Calculated properties

Ba8SrAg2 (No. 12) was studied in r2SCAN, where its Ba 5p electron count per atom (filled states) equals 6.0, its EF-referenced center of mass of the occupied Ba 5p partial DOS equals -14.79 eV, its Ag 4d electron count per atom (filled states) equals 9.9 and its EF-referenced center of mass of the occupied Ag 4d partial DOS equals -5.07 eV. Within r²SCAN+rVV10, HgAl2TeSe3 (P1) is found to have a Hg 5d electron count per atom (filled states) of 10, an occupied Hg 5d band center relative to the valence band maximum of -6.35 eV, an Al 3p electron count per atom (filled states) of 1.7, a Te 5s electron count per atom (filled states) of 1.7, an occupied Te 5s band center relative to the valence band maximum of -10.46 eV and a Te 5p electron count per atom (filled states) of 4.5.